formula & case & method & remark & ¹⁷O quadrupole coupling constant (C_Q) [MHz] \\
\hline
amorphous form of InGaZnO4 & O atom (bonded to 1 In, 1 Ga and 1 Zn; 2.54 Å from the defect) at an O vacancy holding one H (charge +1; as H on metal; the missing O was bonded to 1 In and 2 Zn; nearest metals Zn at 2.0 Å, In at 2.1 Å, Zn at 2.3 Å, Ga at 2.8 Å and Ga at 3.0 Å) & LAK on r2SCAN geometries & such values missed their lab check; a learned potential made the glass & 5.35 \\